scalar-relativistic Hartree-Fock predicts that a pair of neutral S and Rh atoms in vacuum (pair energy minus the sum of the isolated-atom energies, lowest state found) (remark: not checked against measurements) has an interaction energy at a separation of 0.6 Å of 756.5 eV, an interaction energy at a separation of 0.7 Å of 460.3 eV, an interaction energy at a separation of 0.8 Å of 285.3 eV, an interaction energy at a separation of 0.9 Å of 171.7 eV, an interaction energy at a separation of 1 Å of 103.3 eV and an interaction energy at a separation of 1.1 Å of 62.98 eV.
scalar-relativistic ωB97M-V gives an isolated pair of neutral Ar and Hg atoms (lowest electronic state found, relative to the separate atoms) (remark: not checked against measurements) an interaction energy at a separation of 1.3 Å of 50.08 eV, an interaction energy at a separation of 1.4 Å of 34.62 eV, an interaction energy at a separation of 1.5 Å of 24.14 eV, an interaction energy at a separation of 1.6 Å of 16.98 eV, an interaction energy at a separation of 1.8 Å of 8.648 eV and an interaction energy at a separation of 2 Å of 4.553 eV.